We ran HSE06 on CsAsTeO6 in P312 and found that its total magnetic moment per atom is 0.00 Bohr magnetons per atom.
When BaAu2SiSe4 in C2221 is calculated with r2SCAN+rVV10, the total magnetic moment per atom is 0.00 Bohr magnetons per atom.
We ran r2SCAN+U+rVV10 on Sr2VCl6 in C2/m (remark: the magnetic order is undecided) and found that its total magnetic moment per atom is 0.33 Bohr magnetons per atom.
When ordered Mg2.5Zn0.5N2 in Pmmn is calculated with r²SCAN, the total magnetic moment per atom is 0.00 Bohr magnetons per atom.
We ran r2SCAN+rVV10 on CuCd2GaTe4 in I-4 and found that its total magnetic moment per atom is 0.00 Bohr magnetons per atom.
We ran r²SCAN on MoRu2 in Cmcm and found that its total magnetic moment per atom is 0.00 Bohr magnetons per atom.
We ran r2SCAN+U on CrZrO4 in I41/a (remark: the magnetic order is undecided) and found that its total magnetic moment per atom is 0.33 Bohr magnetons per atom.
When ZnWN2 in P63/mmc is calculated with r²SCAN, the total magnetic moment per atom is 0.00 Bohr magnetons per atom.
When Hg2Tl7 in P-3m1 is calculated with r2SCAN+rVV10, the total magnetic moment per atom is 0.00 Bohr magnetons per atom.
We ran r²SCAN on Ba4LaO(BO3)3 in Cm and found that its total magnetic moment per atom is 0.00 Bohr magnetons per atom.
We ran r2SCANh on 1:2 ordered perovskite barium zinc tantalate and found that its total magnetic moment per atom is 0.00 Bohr magnetons per atom.
When CaTiV(PO4)3 in R3c is calculated with r2SCAN+U (remark: the magnetic order is undecided), the total magnetic moment per atom is 0.11 Bohr magnetons per atom.
We ran r²SCAN on BaCdBi2 in I4/mmm and found that its total magnetic moment per atom is 0.00 Bohr magnetons per atom.
When ScSb3Te6 in R-3m is calculated with HSE06+D3, the total magnetic moment per atom is 0.00 Bohr magnetons per atom.
We ran r2SCAN+rVV10 on Ti2NbZn in Fm-3m (remark: the magnetic order is undecided) and found that its total magnetic moment per atom is 0.00 Bohr magnetons per atom.
We ran r²SCAN on TaMn2Pd9 in P4/mmm (remark: the magnetic order is undecided) and found that its total magnetic moment per atom is 0.00 Bohr magnetons per atom.